Calculations on the (001) facet of TiN (t_film = 14.7 Å) with DFT-PBEsol yield an average nearest-neighbor distance ⟨dNN⟩ of 2.065 angstrom, a slab thickness d between the centres of the outermost atoms of 12.72 angstrom and a min. internuclear distance of 1.979 angstrom.